First-principles data

## In2GaAlS6 (space group P-6m2), at 2 GPa
vdW-DF-C09 results
computed band gap: 0.2 eV

## Ga₃NPAs (space group Cm), -2% (001) biaxial strain
GGA-PBEsol results
lattice parameter along the a axis: 11.98 Å
b lattice parameter: 3.601 Å
c: 5.229 Å
ρ: 5.334 g/cm^3
average nearest-neighbour interatomic distance: 2.099 Å
minimum distance from Ga to its nearest neighbors: 1.944 Å

## CoAl₃ (space group P4/mmm), +0.8% (001) biaxial strain
PET-OMat-S (machine-learned potential) results
strain energy E_s: 1.647 meV per atom
mean in-plane stress σ_∥ (positive = tensile): 2.326 GPa

## L12 Pt₃Ni (space group Pm3̄m)
GGA-PBE results
remark: not the ground state
ρ: 18.38 g/cm^3
average nearest-neighbour interatomic distance: 2.740 Å
lattice parameter along the a axis: 3.875 Å
mean bond length between the Pt site and its 12 nearest neighbours: 2.740 Å

## ordered W₀.₂₅Mo₀.₇₅N (space group P2/m), +3% uniaxial strain parallel to [010]
GGA-PBE results
lattice parameter along the a axis: 4.910 Å
b lattice parameter: 2.943 Å
c: 5.677 Å
ρ: 10.68 g/cm^3
average nearest-neighbour interatomic distance: 2.180 Å
minimum distance from W to its nearest neighbors: 2.173 Å

## K3LiO2 (space group Pn-3m)
PET-OMat-S (machine-learned potential) results
average volume per atom: 20 Å³/atom

## In₄NPAs₂ (space group I4̄)
GGA-PBEsol results
heat of formation: -0.1 eV atom⁻¹

## L12 Ni₃Pt (space group Pm3̄m), +2.25% (001) biaxial strain
GGA-PBE results
average volume per atom: 12 Å³/atom